ZnIr₂Mg₃Si₂ [P3m1] was studied in PBEsol, where its density of states within about 0.4 eV of the Fermi level equals 0.252 states/eV per atom.

Within r2SCAN, Hf₅Te₈ [C2/m] is found to have a density of states within about 0.4 eV of the Fermi level of 0.449 states/eV per atom.

Within PBEsol, InAl₃W₄O₁₆ [P-1] is found to have a density of states within about 0.4 eV of the Fermi level of 0.441 states/eV per atom and an energy of mixing from WAlO4 and WInO4 in the I41/a structure of 26.61 meV/atom.

Mn substituting for Ni (Mn_{Ni}) (14-fold site) in Al₄Ni₅Sc [P4/mmm] (1-in-20 replacement) was studied in PBEsol, where its density of states within about 0.4 eV of the Fermi level equals 0.507 states/eV per atom.

Ag substituting for Pd (Ag_{Pd}) (site 3 of 3) in CuPd₂Y₃ [P-3m1] (1-in-12 replacement) was studied in PBEsol, where its density of states within about 0.4 eV of the Fermi level equals 0.687 states/eV per atom.

A neutral Se vacancy defect (v_{Se}) (site 1 of 5) in Pt₂TaSSe₅ [Cm] (36-site supercell) was studied in r2SCAN+D3(BJ) (remark: doubtful: the average over energy may be far from the value at the Fermi level itself, and can even change the other way), where its density of states within about 0.4 eV of the Fermi level equals 0.255 states/eV per atom.

Sn substituting for Ga (Sn_{Ga}) in full-Heusler Ga₂IrLi (1-in-16 replacement) was studied in vdW-DF-C09, where its density of states within about 0.4 eV of the Fermi level equals 0.408 states/eV per atom.

Within HISS, Sr2TaNb4CO8 [Fmm2] (middle pair) is found to have a density of states within about 0.4 eV of the Fermi level of 0.112 states/eV per atom.

P substituting for Ge (site 1 of 5) in Sn3Si5C3Ge5 [Pm] (1 in 10) was studied in r2SCAN, where its density of states within about 0.4 eV of the Fermi level equals 0.130 states/eV per atom.

Within HSE06, the neutral Cu interstitial (Cuᵢ) in ordered Sn₀.₅Ge₀.₅ [P-4m2] (32-site supercell) is found to have a density of states within about 0.4 eV of the Fermi level of 0.107 states/eV per atom.

Within vdW-DF-cx, a neutral Sr vacancy in Sr2Au4InGa3 [P-4m2] (30-atom cell) is found to have a density of states within about 0.4 eV of the Fermi level of 0.448 states/eV per atom.

LaRh6Ge4 [P-6m2] was studied in PBEsol, where its density of states within about 0.4 eV of the Fermi level equals 0.411 states/eV per atom.

Ga substituting for Si (Ga_{Si}) (site 2 of 2) in TiW₂Si₂C₅ [P3m1] (1-in-8 replacement) was studied in r2SCAN, where its density of states within about 0.4 eV of the Fermi level equals 0.354 states/eV per atom.

Within PBEsol, a neutral Ba vacancy defect (v_{Ba}) (site 1 of 2) in 4H-CrBaO₃ (40-site supercell) (remark: not the ground state) is found to have a density of states within about 0.4 eV of the Fermi level of 0.444 states/eV per atom, a spin polarisation near the Fermi level of 81.26 %, a net spin moment of the cell of 13.99 μB and a largest spin moment on one atom of 1.614 μB.

Pt₂Ta₂Se₅Te₃ [P3m1] was studied in r2SCAN+D3(BJ), where its density of states within about 0.4 eV of the Fermi level equals 0.395 states/eV per atom.

Y substituting for Sr (Y_{Sr}) (3-fold site) in Bi₃Sr₅ [P6₃/mcm] (1-in-20 replacement) was studied in HSE06, where its density of states within about 0.4 eV of the Fermi level equals 0.231 states/eV per atom.